tetragonal As₄CdGe₂Mg (space group I-4, tetragonal); r²SCAN; cell volume per atom: 24.9 Å3/atom